DFT results

Within PBE0, Ba$_3$Si$_6$O$_6$(CN$_2$)$_3$N$_4$ in P3 is found to have an electronic part of the relative permittivity (ε$_{el}$) of 2.94, a frequency of the lowest-lying optic mode at the zone centre of 58 cm⁻¹ and a maximum phonon frequency ω$_{max}$ at Γ (with NAC) of 2363 cm⁻¹.
W3Mo3S20 in Pm was studied in DFT-r2SCAN, where its electronic part of the relative permittivity (ε$_{el}$) equals 8.15.
LiI in Fm$\bar{3}$m was studied in DFT-r2SCAN, where its electronic part of the relative permittivity (ε$_{el}$) equals 3.85. Experiment gives it an electronic permittivity of 3.8.
bixbyite-type Bi$_2$O$_3$ was studied in DFT-r2SCAN, where its electronic part of the relative permittivity (ε$_{el}$) equals 6.58, its wavenumber of the softest optical phonon equals -184 cm⁻¹ and its maximum phonon frequency ω$_{max}$ at Γ (with NAC) equals 517 cm⁻¹.
Within DFT-r2SCAN, KMgPO$_4$ in P2$_1$ is found to have an electronic part of the relative permittivity (ε$_{el}$) of 2.29, a frequency of the lowest-lying optic mode at the zone centre of 39 cm⁻¹, a maximum phonon frequency ω$_{max}$ at Γ (with NAC) of 1148 cm⁻¹ and an average frequency of the IR-active modes of 84 cm⁻¹.
MnSiN2 in Pna21 was studied in HSE06, on the structure from r2SCAN, where its electronic part of the relative permittivity (ε$_{el}$) equals 5.11.
Within DFT-r2SCAN, Rb$_2$AuAs in Cmcm is found to have an electronic part of the relative permittivity (ε$_{el}$) of 6.12.
Within DFT-r2SCAN, ZrMo2O8 in C2/m (remark: relaxed again to a c axis 8% shorter than its try's) is found to have an electronic part of the relative permittivity (ε$_{el}$) of 4.22.
Gd$_3$NbO$_7$ in Ama2 was studied in PBEsol, on the structure from r2SCAN, where its electronic part of the relative permittivity (ε$_{el}$) equals 5.20.
Within DFT-HSE06, Ti5WO13 in P-1 is found to have an electronic part of the relative permittivity (ε$_{el}$) of 5.69, a frequency of the lowest-lying optic mode at the zone centre of 38 cm⁻¹ and a maximum phonon frequency ω$_{max}$ at Γ (with NAC) of 1006 cm⁻¹.